PET-MAD-S 1.6 (machine-learned potential) predicts that Pb1 Ta5 (Cmmm, #65) (remark: without LO-TO splitting) has a highest Γ-point phonon frequency of 185 cm^-1.